Calculated properties

At the r²SCAN level, the pair of off-center substitutional F atoms on Ru sites in Ru (space group P6$_3$/mmc) (96-atom host supercell) (remark: the two sharing one site, which wasn't tried, may be lower) shows a F-F distance (in the most stable configuration found) of 2.22 Å.